DFT results

Within HSE06, a ruthenium interstitial in wurtzite cadmium selenide is found to have a Ru–Se nearest-neighbour bond length for charge +2 of 2.69 angstrom.

Within DD-RSH-CAM, a ruthenium-on-arsenic substitution in arsenic(III) selenide in C2/m (at the 4i position with 6 Se nearest neighbours at 2.68 Å on average) (remark: this charge state isn't settled) is found to have a Ru–Se nearest-neighbour bond length for charge +2 of 2.43 angstrom, a Ru displacement from the ideal lattice site, charge state +2 of 0.11 angstrom, a Ru–Se nearest-neighbour bond length for charge +1 of 2.48 angstrom, a Ru displacement from the ideal lattice site, charge state +1 of 0.16 angstrom, a Ru–Se nearest-neighbour bond length for charge 0 of 2.50 angstrom and a Ru displacement from the ideal lattice site, charge state 0 of 0.19 angstrom.

Within r²SCAN+rVV10, a ruthenium-on-tungsten substitution in 2H-tungsten diselenide is found to have a Ru–Se nearest-neighbour bond length for charge 0 of 2.43 angstrom and a Ru displacement from the ideal lattice site, charge state 0 of 0.30 angstrom.

Within DD-RSH-CAM, a ruthenium-on-zinc substitution in zinc-blende ZnSe in F-43m is found to have a Ru–Se nearest-neighbour bond length for charge +2 of 2.36 angstrom, a Ru displacement from the ideal lattice site, charge state +2 of 0.07 angstrom, a Ru–Se nearest-neighbour bond length for charge +1 of 2.39 angstrom, a Ru displacement from the ideal lattice site, charge state +1 of 0.11 angstrom, a Ru–Se nearest-neighbour bond length for charge 0 of 2.52 angstrom and a Ru displacement from the ideal lattice site, charge state 0 of 0.02 angstrom.